SrAgZn (P4/nmm) by r2SCAN+rVV10 → formation energy per atom -0.2 eV atom⁻¹
Ca₄Sn₂Se₅S (C2) by LDA → ΔE_mix vs. Immm Ca₂SnS₃ and Immm Ca₂SnSe₃ 4.107 meV per atom
CaYB₂O₆ (R3̄), in the BaYB₂O₆ lattice by BLYP (remark: doubtful: the average over energy may be far from the value at the Fermi level itself, and can even change the other way) → near-Fermi-level density of states (DOS, window half-width ≈ 0.2 eV) 0.838 states/eV per atom
VTa₂NbC₄ (Pmmm) by GGA-PBEsol → average volume per atom 10 Å3/atom
RuIn3 (P42/mnm) by r²SCAN → average volume per atom 22 Å3/atom
Mn₄GaAl (Cmmm) by r²SCAN → cell parameter a 3.928 angstrom, length of lattice vector b 8.812 angstrom, c lattice constant 3.928 angstrom, density 7.729 g/cc, average nearest-neighbour interatomic distance 2.398 angstrom
CdZn2Se3 (P3m1) by GGA-PBEsol → average volume per atom 24 Å3/atom
K₂TlCl₃ (Immm), under biaxial strain of +1.5% in the (100) plane by LDA → lowest zone-centre optic mode frequency (negative when imaginary) 50.44 cm⁻¹
KRbTe (F-43m) by GGA-PBEsol (remark: without LO-TO splitting) → ω_max(Γ) 96 cm⁻¹
InSb₂O₄Br (P4/mmm) by GGA-PBEsol → elastic stiffness coefficient c13 37.59 GPa, elastic stiffness coefficient c33 87.57 GPa, elastic stiffness coefficient c44 25.42 GPa, Poisson's ratio from the Hill-averaged bulk and shear moduli 0.285, aggregate compressional wave velocity VP 4.522 km s⁻¹, vt (polycrystal) 2.479 km s⁻¹
zinc silicon nitride (R3m), at p = 15 GPa by PBEsol on HSE06 bands + SOC → spherically averaged electron mobility μn (300 K) 307.8 cm²/(V s), ab-plane electron mobility μe at T = 300 K 343.9 cm²/(V s), c-axis component of the electron mobility tensor at 300 K 235.4 cm²/(V s)
CdMgSSe (P4̄m2) by HISS+SOC → calculated bandgap 3.1 eV
K₄SeS₃ (P3m1) by GGA-PBEsol → formation energy per atom -0.9 eV atom⁻¹
ScPtPdIn (F4̄3m) by HSE (remark: without LO-TO splitting) → ω_max(Γ) 218 cm⁻¹
La₃As₂Se (C2/m) by HSEsol+SOC → calculated bandgap 0.0 eV
greenockite (cadmium sulfide), [0001] axis strained uniaxially by +1% by GGA-PBEsol → elastic strain energy 0.509 meV per atom, longitudinal stress in uniaxial tension (+) or compression (−) 0.668 GPa
Ga₂Al₃As₅ (Cm), [100] axis strained uniaxially by -2.4% by vdW-DF3-opt1 → average volume per atom 23 Å3/atom
Sc₂ZrPdCu₂Al₃ (Amm2) by GGA-PBEsol → intrinsic resistivity at 300 K 56 μΩ·cm
Hf₂TaTiN₂ (Amm2) by LDA → calculated bandgap 0.0 eV
AuGaSTe (Cc) by GGA-PBEsol → hole conductivity effective mass (directional harmonic mean) 0.508 m_0
HfIr2Cu (I4/mmm) by PET-OMat-S (machine-learned potential) → G_Hill 67.10 GPa, aggregate Young's modulus Y (VRH) 181.9 GPa, elastic stiffness coefficient c11 261.1 GPa, elastic stiffness coefficient c12 167.6 GPa, elastic stiffness coefficient c13 194.3 GPa, elastic stiffness coefficient c33 260.1 GPa
rock-salt ScAs (Fm-3m) by GGA-PBEsol (remark: doubtful: the k-mesh, or the interpolation on it, may be too coarse) → average linear thermal expansion coefficient at 300 K 10.40 ppm/°C, average Grüneisen parameter at 300 K 1.489
AgSbS (C2/m), at p = 1.5 GPa by HSE (remark: doubtful: this method may have relaxed the cell to another structure than the given one) → calculated Eg (direct) 0.767 eV
In₅P₄Sb (I4̄m2), under biaxial strain of -3% in the (001) plane by BEEF-vdW → average volume per atom 28 Å3/atom
Rb₂LaBiTe₂S₂ (P2/m) by GGA-PBEsol → mean electronic dielectric constant ε∞ 7.138, directionally averaged long-wavelength refractive index 2.672
NbSiP (P4/nmm), [001]–[110] shear strain: +1.5% by GGA-PBEsol → lowest zone-centre optic mode frequency (negative when imaginary) 114.2 cm⁻¹
Ta₃NbSb₄O₄ (P1) by r²SCAN → formation energy per atom -1.2 eV atom⁻¹
HfPtNiZn (Imm2) by SG4 → near-Fermi-level density of states (DOS, window half-width ≈ 0.4 eV) 0.586 states/eV per atom
Hg₄ZnSe₂Te₃ (R3m) by GGA-PBEsol → average volume per atom 31 Å3/atom
Ta₂W₃Ti₄ (P3̄m1) by HSE → calculated bandgap 0.0 eV
lithium azide (C2/m) by MN12-SX → calculated bandgap 5.1 eV
K₂TeS₂ (Cmc2₁) by HLE16 (remark: doubtful) → CBM effective mass 0.64 m_0